DFT results

SiGe (space group P-6m2), neutral Ge vacancy (site 2 of 3), 36-atom simulation cell by DFT (r2SCAN) (remark: doubtful: the moment doesn't fit the electron count, so bands are partly filled on this k-mesh) => total spin moment per cell 0.761 Bohr magnetons, highest spin magnetic moment among all atomic sites 0.177 Bohr magnetons
MoOBr4 (space group I4), neutral O vacancy, 30-atom simulation cell by r²SCAN+rVV10 => total spin moment per cell 2 Bohr magnetons, highest spin magnetic moment among all atomic sites 0.682 Bohr magnetons
cinnabar (mercury sulfide) (space group P3221), Re substituting for Hg, 1 out of 12 by vdW-DF-cx => total spin moment per cell 1.074 Bohr magnetons, highest spin magnetic moment among all atomic sites 0.795 Bohr magnetons
NaCeSe2 (space group R-3m), neutral Ce vacancy, 28-atom simulation cell by DFT (r2SCAN) => total spin moment per cell 3 Bohr magnetons, highest spin magnetic moment among all atomic sites 0.568 Bohr magnetons
Cs4AgI3 (space group Cmmm), Te substituting for I (site 2 of 2), 1 out of 12 by WC => total spin moment per cell 1 Bohr magnetons, highest spin magnetic moment among all atomic sites 0.518 Bohr magnetons
K3Cd3OCl8 (space group P1), well-separated dopants by DFT (LDA) => total spin moment per cell 1.998 Bohr magnetons, highest spin magnetic moment among all atomic sites 0.616 Bohr magnetons
CsAgAu2Se2 (space group C2/m), neutral Ag vacancy, 36-atom cell by DFT (PBEsol) (remark: doubtful) => total spin moment per cell 0.356 Bohr magnetons, highest spin magnetic moment among all atomic sites 0.054 Bohr magnetons
NaAgMnTe2 (space group P3m1) by DFT (r2SCAN) => total spin moment per cell 30 Bohr magnetons, highest spin magnetic moment among all atomic sites 4.540 Bohr magnetons
MgMn2O4 (space group Fddd), Ti substituting for Mn, 1 in 8 by optB88-vdW+U => total spin moment per cell 3.002 Bohr magnetons, highest spin magnetic moment among all atomic sites 4.561 Bohr magnetons
KOsOBr4, Na substituting for K in a sheet, 1 out of 4 by DFT (PBEsol) (remark: doubtful: the cells may be in different spin or electronic states, so their differences needn't come from the stated change) => total spin moment per cell 0.897 Bohr magnetons
Ag2Al2STe3 (space group C2), Sb substituting for S, 1 out of 6 by LAK => total spin moment per cell 1 Bohr magnetons, highest spin magnetic moment among all atomic sites 0.231 Bohr magnetons
SrAl2Ge2O8 (space group P-3), Ga substituting for Ge, 25% Ga substitution by r²SCAN-L => total spin moment per cell 1.002 Bohr magnetons, highest spin magnetic moment among all atomic sites 0.339 Bohr magnetons
Sr2CuF6 (space group Cmce), Au substituting for Cu, 1 in 4 by DFT (r2SCAN) (remark: doubtful) => total spin moment per cell 0.000 Bohr magnetons, highest spin magnetic moment among all atomic sites 0.773 Bohr magnetons
CsRb2YI6 (space group R3), Se substituting for I (site 1 of 2), 1 in 18 by r²SCAN+D3(BJ)-ATM => total spin moment per cell 1 Bohr magnetons, highest spin magnetic moment among all atomic sites 0.542 Bohr magnetons
ScSbO4 (space group C2/c), N substituting for O (next to 2 Sb and 1 Sc), 1 out of 16 by r²SCAN+rVV10 => total spin moment per cell 1 Bohr magnetons, highest spin magnetic moment among all atomic sites 0.700 Bohr magnetons
beta-CuCNS (space group P63mc), Se substituting for N, 1 out of 8 by DFT (PBEsol) => total spin moment per cell 1 Bohr magnetons, highest spin magnetic moment among all atomic sites 0.248 Bohr magnetons
Hf2TiVO8 (space group Pmmm), neutral O vacancy (next to 2 Hf and 1 V), 36-atom cell by hybrid DFT (HSE06) => total spin moment per cell 5 Bohr magnetons, highest spin magnetic moment among all atomic sites 1.551 Bohr magnetons
Cd4HgZn3Se8 (space group P3m1), As substituting for Se (site 4 of 8), 1 out of 24 by DFT (r2SCAN) (remark: doubtful: the moment doesn't fit the electron count, so bands are partly filled on this k-mesh) => total spin moment per cell 0.540 Bohr magnetons, highest spin magnetic moment among all atomic sites 0.113 Bohr magnetons
Na2NiFeF7 weberite, Ga substituting for Ni, 1 out of 4 by DFT (PBEsol) (remark: not the ground state) => total spin moment per cell 25 Bohr magnetons, highest spin magnetic moment among all atomic sites 3.918 Bohr magnetons
double perovskite Ba2MgTeO6, Ta substituting for Te, 1 out of 4 by r²SCAN+D3(BJ)-ATM (remark: doubtful) => total spin moment per cell 0.329 Bohr magnetons, highest spin magnetic moment among all atomic sites 0.028 Bohr magnetons
Ruddlesden–Popper Sr3Ti2O7, In substituting for Sr (12-fold site), 1 out of 6 by hybrid DFT (HSE06) (remark: doubtful) => total spin moment per cell 0.500 Bohr magnetons, highest spin magnetic moment among all atomic sites 0.244 Bohr magnetons
CmSe2 (space group P4/nmm), Br substituting for Se (8-fold site), 1 out of 16 by DFT (r2SCAN) (remark: doubtful) => total spin moment per cell 55.48 Bohr magnetons
W2S3Se (space group P3m1), neutral H interstitial, 24-atom cell by DFT (PBEsol) (remark: doubtful) => total spin moment per cell 0.000 Bohr magnetons, highest spin magnetic moment among all atomic sites 0.000 Bohr magnetons
HfZr2SnS8 (space group P3m1), Br substituting for S (site 1 of 8), 1 in 24 by DFT (LDA) (remark: doubtful: the moment doesn't fit the electron count, so bands are partly filled on this k-mesh) => total spin moment per cell 0.560 Bohr magnetons, highest spin magnetic moment among all atomic sites 0.066 Bohr magnetons